Within HSE06 ΔSCF on r2SCAN+rVV10 geometries, a surface Zn atom (bonded to 3 O, and to N of the adsorbate; 1.3 Å below the adsorbate-free surface's top heavy atom) beside reacted trisilylamine (split into H8NSi3 (on O and Zn) and H (on Zn)) on hydroxylated (0001) surface of wurtzite ZnO with 5.6 bridging OH groups per nm² (adsorbate coverage of 0.92 per nm²) (remark: its lab check passed, but had no case like this; the slab has an unscreened polarization field; the slab's own field lowers the top's lines by roughly 0.2 eV against the substrate's; its calibration, in a metal, may not carry over; other products may be lower) is found to have a Zn 2p3/2 BE (vs. E_vac of the adsorbate-free surface, one-point calibration to experiment) of 1024.49 eV.